DFT results

MgO [#225], vanadium substituting for Mg, +1 charge state with 2 unpaired e⁻ by r2SCAN meta-GGA => distance from V to O (the 4 nearest O) 2.03 Å, stretching force constant between V and O (the 4 nearest O) 4.2 eV/Å², distance from V to O (the 5th to 6th nearest O) 2.09 Å, stretching force constant between V and O (the 5th to 6th nearest O) 4.4 eV/Å²